Calculated properties

Calculations on gaseous CH2FCHF⁻ (singlet, in loosely held pieces, anion of: 1,2-difluoroethyl radical) with ωB97X-D3(BJ) yield a shortest C-F distance of 1.385 Å, a C-C distance of 1.314 Å and a shortest C-H distance of 1.084 Å.